Crystal, Symmetry, Theory, Result
AuPtS2, P2/m, MACE-MPA-0 (machine-learned potential), "isotropic shear modulus μ (Hill approximation) 18.22 GPa; E_Hill 50.67 GPa; Poisson's ratio (Voigt–Reuss–Hill average) 0.391; polycrystalline longitudinal sound velocity 3.282 km s⁻¹; speed of sound (shear waves, polycrystal) 1.390 km s⁻¹; Debye temperature (elastic) 172.1 K"
Hg3MgSe2Te2, P3m1, PET-OMat-S (machine-learned potential), isotropic shear modulus μ (Hill approximation) 12.83 GPa; E_Hill 34.47 GPa; C11 54.92 GPa; C12 31.02 GPa; C13 23.49 GPa; C33 63.97 GPa
BiLa6Se8, Fm-3m, PET-OMat-S (machine-learned potential), isotropic shear modulus μ (Hill approximation) 27.30 GPa; E_Hill 69.57 GPa; C11 130.1 GPa; C12 11.91 GPa; C44 15.32 GPa; Poisson's ratio (Voigt–Reuss–Hill average) 0.274
AuS, P21/c, r²SCAN, "isotropic shear modulus μ (Hill approximation) 21.31 GPa; E_Hill 56.35 GPa; Poisson's ratio (Voigt–Reuss–Hill average) 0.322; polycrystalline longitudinal sound velocity 2.982 km s⁻¹; speed of sound (shear waves, polycrystal) 1.528 km s⁻¹; Debye temperature (elastic) 185.2 K"
Ag2Bi2O2SSe, P4mm, SevenNet-l3i5+D3(BJ) (machine-learned potential), isotropic shear modulus μ (Hill approximation) 27.42 GPa; E_Hill 74.73 GPa; C11 141.4 GPa; C12 82.18 GPa; C13 67.06 GPa; C33 112.4 GPa
CaSe3Sn2, P-3m1, PBEsol, isotropic shear modulus μ (Hill approximation) 30.49 GPa; E_Hill 77.09 GPa; C11 91.45 GPa; C12 28.30 GPa; C13 42.21 GPa
Li2HgSiS3Se, Cm, PBEsol, "isotropic shear modulus μ (Hill approximation) 17.23 GPa; E_Hill 45.58 GPa; Poisson's ratio (Voigt–Reuss–Hill average) 0.323; polycrystalline longitudinal sound velocity 3.997 km s⁻¹; speed of sound (shear waves, polycrystal) 2.044 km s⁻¹"
AgGa2LiSe8Sn2, Imm2, PET-OMAD-S (machine-learned potential), "isotropic shear modulus μ (Hill approximation) 16.87 GPa; E_Hill 45.83 GPa; Poisson's ratio (Voigt–Reuss–Hill average) 0.358; polycrystalline longitudinal sound velocity 3.675 km s⁻¹; speed of sound (shear waves, polycrystal) 1.727 km s⁻¹; Debye temperature (elastic) 201.9 K"